{"formula": "AlIn6P7", "sg": "R3m", "xc": "PET-MAD-S 1.6 (machine-learned potential)", "Hill shear modulus [GPa]": 31.48, "Young's modulus E in the Hill approximation [GPa]": 81.56, "elastic constant C11 [GPa]": 115.6, "elastic constant C12 [GPa]": 45.64, "elastic constant C13 [GPa]": 37.57, "elastic constant C33 [GPa]": 125.8}
{"formula": "NiMgSi", "sg": "P4/nmm", "xc": "WC", "electronic density of states near the Fermi level (within about 0.2 eV) [states/eV per atom]": 0.512, "Hill shear modulus [GPa]": 45.99, "Young's modulus E in the Hill approximation [GPa]": 119.3, "elastic constant C11 [GPa]": 164.3, "elastic constant C12 [GPa]": 44.17, "elastic constant C13 [GPa]": 74.77}
{"formula": "BaAsF", "sg": "Cmcm", "case": "(001) surface, 6.5 Å film", "xc": "DFT-PBEsol", "γ_surf [J/m^2]": 0.56}
{"formula": "CoMn2V3", "sg": "P4/mmm", "case": "(110) slab, d_slab = 8.1 Å", "xc": "GAM", "remark": "doubtful", "electron work function [eV]": 4.40}